GaMo2Ti in P4/mmm / r²SCAN+SOC / volume 15.3 Å³/atom
Cd3Ir2Fe in P4/mmm / BLYP (remark: not the ground state) / density of states within about 0.2 eV of the Fermi level 0.739 states/eV per atom / spin polarisation near the Fermi level -58.12 % / largest spin moment on one atom 2.844 μB